tetragonal In2SnSe4 in P-42m, tetragonal by r²SCAN+rVV10 → average QTAIM atomic volume of In 21.5 Å3, average QTAIM atomic volume of Sn 31.0 Å3, average QTAIM atomic volume of Se 38.2 Å3
tetragonal Sc2MgIr4Ga in P4/mmm, tetragonal by r2SCAN → average QTAIM atomic volume of Sc 9.0 Å3, average QTAIM atomic volume of Mg 4.9 Å3, average QTAIM atomic volume of Ir 22.1 Å3, average QTAIM atomic volume of Ga 11.3 Å3
Sr3ZnSn2 in Pnma by r2SCAN → average QTAIM atomic volume of Sr 23.5 Å3, average QTAIM atomic volume of Zn 26.3 Å3, average QTAIM atomic volume of Sn 53.4 Å3
orthorhombic NH4H2PO4 in P2_12_12_1, orthorhombic by r²SCAN+rVV10 → average QTAIM atomic volume of N 17.1 Å3, average QTAIM atomic volume of H 2.1 Å3, average QTAIM atomic volume of P 2.9 Å3, average QTAIM atomic volume of O 18.5 Å3
tetragonal Cs3NbCl7 in P4/mbm, tetragonal by r²SCAN+rVV10 → average QTAIM atomic volume of Cs 38.8 Å3, average QTAIM atomic volume of Nb 11.9 Å3, average QTAIM atomic volume of Cl 33.0 Å3
tetragonal CaAg2Si2 in P4/nmm, tetragonal by r2SCAN → average QTAIM atomic volume of Ca 14.1 Å3, average QTAIM atomic volume of Ag 21.3 Å3, average QTAIM atomic volume of Si 19.9 Å3
tetragonal BaPt3Si in P4mm, tetragonal by r2SCAN → average QTAIM atomic volume of Ba 21.6 Å3, average QTAIM atomic volume of Pt 22.5 Å3, average QTAIM atomic volume of Si 9.5 Å3
tetragonal SrPd4SbP2 in P4/mmm, tetragonal by r2SCAN → average QTAIM atomic volume of Sr 16.6 Å3, average QTAIM atomic volume of Pd 18.8 Å3, average QTAIM atomic volume of Sb 19.4 Å3, average QTAIM atomic volume of P 17.9 Å3
trigonal RbKPtC2 in P3m1, trigonal by r2SCAN → average QTAIM atomic volume of Rb 29.5 Å3, average QTAIM atomic volume of K 23.5 Å3, average QTAIM atomic volume of Pt 37.2 Å3, average QTAIM atomic volume of C 16.9 Å3
orthorhombic BaMg2MnTe4 in Cmcm, orthorhombic by r²SCAN+rVV10 → average QTAIM atomic volume of Ba 28.3 Å3, average QTAIM atomic volume of Mg 7.2 Å3, average QTAIM atomic volume of Mn 14.9 Å3, average QTAIM atomic volume of Te 46.2 Å3
Fe7Co in P2/m by r2SCAN → average QTAIM atomic volume of Fe 11.5 Å3, average QTAIM atomic volume of Co 11.9 Å3
orthorhombic RaPrCuS3 in Cmcm, orthorhombic by r²SCAN+rVV10 → average QTAIM atomic volume of Ra 29.9 Å3, average QTAIM atomic volume of Pr 19.1 Å3, average QTAIM atomic volume of Cu 14.1 Å3, average QTAIM atomic volume of S 29.4 Å3
orthorhombic Nb3NiRu2 in Cmmm, orthorhombic by r2SCAN → average QTAIM atomic volume of Nb 13.7 Å3, average QTAIM atomic volume of Ni 14.0 Å3, average QTAIM atomic volume of Ru 18.3 Å3
tetragonal Ca2Pd3Ga4Si in P-4m2, tetragonal by r2SCAN → average QTAIM atomic volume of Ca 13.9 Å3, average QTAIM atomic volume of Pd 23.2 Å3, average QTAIM atomic volume of Ga 17.1 Å3, average QTAIM atomic volume of Si 20.1 Å3
orthorhombic Zr3Pd4P3 in Pnma, orthorhombic by r2SCAN → average QTAIM atomic volume of Zr 13.5 Å3, average QTAIM atomic volume of Pd 16.8 Å3, average QTAIM atomic volume of P 16.9 Å3
monoclinic Ca2IrGa2 in C2/c, monoclinic by r2SCAN → average QTAIM atomic volume of Ca 14.6 Å3, average QTAIM atomic volume of Ir 33.8 Å3, average QTAIM atomic volume of Ga 22.7 Å3
triclinic C24H18CuN8O2 in P-1, triclinic by r²SCAN+rVV10 → average QTAIM atomic volume of Cu 10.2 Å3, average QTAIM atomic volume of C 9.9 Å3, average QTAIM atomic volume of O 17.6 Å3, average QTAIM atomic volume of N 13.8 Å3, average QTAIM atomic volume of H 5.9 Å3
Ti4CoSn in P4/mcc by r2SCAN → average QTAIM atomic volume of Ti 14.0 Å3, average QTAIM atomic volume of Co 20.3 Å3, average QTAIM atomic volume of Sn 26.3 Å3
Cs3Np2OCl10 in C2/m by r²SCAN+U → average QTAIM atomic volume of Cs 39.0 Å3, average QTAIM atomic volume of Np 17.5 Å3, average QTAIM atomic volume of O 17.5 Å3, average QTAIM atomic volume of Cl 34.9 Å3
monoclinic Rb2PbHg2Se4 in C2/m, monoclinic by r²SCAN+rVV10 → average QTAIM atomic volume of Rb 28.8 Å3, average QTAIM atomic volume of Pb 25.0 Å3, average QTAIM atomic volume of Hg 24.8 Å3, average QTAIM atomic volume of Se 35.8 Å3
BaZn2Ga2 in I4/mmm by r2SCAN → average QTAIM atomic volume of Ba 26.1 Å3, average QTAIM atomic volume of Zn 19.1 Å3, average QTAIM atomic volume of Ga 22.6 Å3
orthorhombic SrGdAuTe2Se in Cmcm, orthorhombic by r²SCAN+rVV10 → average QTAIM atomic volume of Sr 20.0 Å3, average QTAIM atomic volume of Gd 17.9 Å3, average QTAIM atomic volume of Au 25.0 Å3, average QTAIM atomic volume of Te 39.2 Å3, average QTAIM atomic volume of Se 29.3 Å3
monoclinic Hg2CrTa2Se6 in C2/m, monoclinic by r²SCAN+rVV10 → average QTAIM atomic volume of Hg 36.0 Å3, average QTAIM atomic volume of Cr 10.3 Å3, average QTAIM atomic volume of Ta 13.2 Å3, average QTAIM atomic volume of Se 27.4 Å3
monoclinic Sr3Au4In2 in C2/m, monoclinic by r2SCAN → average QTAIM atomic volume of Sr 19.8 Å3, average QTAIM atomic volume of Au 32.1 Å3, average QTAIM atomic volume of In 25.8 Å3
tetragonal BaCaRu2Si2 in P4mm, tetragonal by r2SCAN → average QTAIM atomic volume of Ba 32.0 Å3, average QTAIM atomic volume of Ca 17.7 Å3, average QTAIM atomic volume of Ru 20.7 Å3, average QTAIM atomic volume of Si 24.7 Å3
C12H12Br2CuN2O3 in P-1 by r²SCAN+rVV10 → average QTAIM atomic volume of N 12.3 Å3, average QTAIM atomic volume of H 5.3 Å3, average QTAIM atomic volume of Cu 12.1 Å3, average QTAIM atomic volume of C 9.2 Å3, average QTAIM atomic volume of O 16.0 Å3, average QTAIM atomic volume of Br 31.6 Å3
tetragonal MoPt14Zn in P4/mmm, tetragonal by r2SCAN → average QTAIM atomic volume of Mo 11.8 Å3, average QTAIM atomic volume of Pt 15.8 Å3, average QTAIM atomic volume of Zn 9.6 Å3
monoclinic Ce2UNpN6 in P2_1/c, monoclinic by r2SCAN → average QTAIM atomic volume of Ce 17.9 Å3, average QTAIM atomic volume of U 14.8 Å3, average QTAIM atomic volume of Np 14.6 Å3, average QTAIM atomic volume of N 13.6 Å3
Bi3HfNbO9 in P21 by r2SCAN → average QTAIM atomic volume of Bi 18.6 Å3, average QTAIM atomic volume of Hf 10.3 Å3, average QTAIM atomic volume of Nb 9.3 Å3, average QTAIM atomic volume of O 13.7 Å3
Ti3MoN4 in Pm-3m by r2SCAN → average QTAIM atomic volume of Ti 7.7 Å3, average QTAIM atomic volume of Mo 10.9 Å3, average QTAIM atomic volume of N 10.7 Å3
trigonal Fe2Zn in P-3m1, trigonal by r2SCAN → average QTAIM atomic volume of Fe 12.1 Å3, average QTAIM atomic volume of Zn 12.0 Å3
monoclinic PbYbF7 in P2_1, monoclinic by r2SCAN → average QTAIM atomic volume of Pb 12.9 Å3, average QTAIM atomic volume of Yb 11.5 Å3, average QTAIM atomic volume of F 15.1 Å3